crystal	case	theory	remark	IAO atomic charge of aluminum in the electronic ground state [e]
bilayer of a-Al₂O₃ on top of a-SiO₂	Al atom (bonded to 5 O at 1.79 to 1.99 Å; 5.6 Å into the amorphous Al2O3 from the interface) in a stack	HSE06	one small model of the interface	1.32
bilayer of a-HfO₂ on top of a-Al₂O₃	Al atom (bonded to 4 O at 1.75 to 1.77 Å; 2.1 Å into the amorphous Al2O3 from the interface) in a stack	HSE06	one small model of the interface	1.34
Al₂O₃/Al₀.₂₅Ga₀.₇₅N(0001)	Al atom (bonded to 3 N at 1.81 to 1.82 Å; 2.4 Å from the defect's centre; 5.9 Å into the Al0.25Ga0.75N from the interface at the Ga face (0001) of Al0.25Ga0.75N) at an N vacancy (charge +3; 6.1 Å into the Al0.25Ga0.75N from the interface at the N face (000-1) of Al0.25Ga0.75N) in a stack	HSE06	one small model of the interface; the glass has partly ordered	1.11
o-phase Hf₀.₅Zr₀.₅O₂(100) on an amorphous Al₂O₃ layer	Al atom (bonded to 1 H at 1.69 Å and 4 O at 1.84 to 1.92 Å; bonded to the added H; 3.6 Å into the amorphous Al2O3 from the interface) at interstitial H (charge -1; 2.3 Å into the amorphous Al2O3 from the interface) in a stack	HSE06	one small model of the interface; the alloy is an ordered stand-in; includes a wider rearrangement of the stack; atoms move off their sites	1.22
Al₂O₃/SiO₂/Si(001)	Al atom (bonded to 5 O at 1.72 to 2.00 Å; 0.9 Å into the amorphous SiO2 from the SiO2/Al2O3 interface nearest the channel's upper face) in a stack	HSE06	one small model of the interface	1.38
Al₂O₃/Si(001)	Al atom (bonded to 4 O at 1.80 to 1.89 Å; 5.8 Å into the amorphous Al2O3 from the interface) in a stack	HSE06	one small model of the interface	1.38
amorphous ZrO2 on amorphous Al2O3	Al atom (bonded to 4 O at 1.73 to 1.75 Å; 5.6 Å into the amorphous Al2O3 from the interface) in a stack	HSE06	one small model of the interface	1.37
amorphous Al₂O₃ on the (001) surface of SnO	Al atom (bonded to 4 O at 1.74 to 1.78 Å; 6.4 Å into the amorphous Al2O3 from the interface) in a stack	HSE06 on HSE06+D3(BJ) geometries	one small model of the interface	1.34
bilayer of a-Al₂O₃ on top of a-InGaZnO₄	Al atom (bonded to 4 O at 1.74 to 1.81 Å; 3.0 Å from the defect's centre; 1.3 Å into the amorphous Al2O3 from the interface) at an O vacancy (charge +2; 2.0 Å into the amorphous Al2O3 from the interface) in a stack	HSE06	one small model of the interface; includes a wider rearrangement of the stack	1.35